HSE06 ΔSCF on r²SCAN+rVV10 geometries predicts that a C atom (in a molecule with no bond to the surface; bonded to 3 H and C; one of 2 alike) of intact adsorbed HNEt2 on α-cristobalite SiO2(101) with 4.9 single silanols per nm² (coverage 0.61 per nm²) (remark: its lab check passed, but had no case like this; at best metastable, as a reacted form is lower) has a C 1s BE (vs. E_vac of the adsorbate-free surface, one-point calibration to experiment) of 290.51 eV.
HSE06 ΔSCF on r²SCAN+rVV10 geometries gives a C atom (bonded to 3 H and Si; one of 5 alike) of intact adsorbed SiMe3(NHSiMe3) on fluorinated (001) surface of monoclinic HfO2 with a bridging F coverage of 7.6 nm⁻² (coverage 0.95 per nm²) (remark: its lab check passed, but had no case like this; one of several forms of this termination; the surface is metastable, as it has a lower form) a C 1s BE (vs. E_vac of the adsorbate-free surface, one-point calibration to experiment) of 289.74 eV.
HSE06 ΔSCF on r²SCAN+rVV10 geometries predicts that a C atom (bonded to 3 H and C; 1.8 Å above the adsorbate-free surface's top heavy atom) of intact adsorbed acetylacetone (enol) on hydroxylated α-Al2O3(0001) substrate with 5.1 × 10¹⁴ terminal and 5.1 × 10¹⁴ bridging OH groups per cm² (coverage 0.73 per nm²) (remark: a bond of the surface opens) has a C 1s BE (vs. E_vac of the adsorbate-free surface, one-point calibration to experiment) of 291.45 eV.